First-principles data

| Formula | Space group | Case | Theory | Remark | Calculated Eg [eV] |
|---|---|---|---|---|---|
| CoZn2O3 | Cm, No. 8 | - | r²SCAN | doubtful: so small a gap may close between the k-points | 0.07 |
| ordered SrHf0.5Zr0.5O3 | P4/mmm, No. 123 | - | PBE0@PBE | - | 6.08 |
| ordered In0.5Al0.25Ga0.25As0.75Sb0.25 | Pmm2, No. 25 | - | AM05 | - | 0.19 |
| Ti2CuAl | P4/mmm | -0.5% biaxial strain in the (001) plane | LDA | - | 0.00 |
| MgPbTi2O6 | I4mm, No. 107 | - | PBE0 | - | 4.35 |
| CO2 | P6222, No. 180 | at 12 GPa | r²SCAN | - | 7.47 |
| HfSnTe4 | - | isolated sheet | HSEsol | - | 0.00 |
| Au2PbPSb | Amm2 | +4.5% biaxial strain in the (001) plane, other dimensions held | GGA-PBE | - | 0.00 |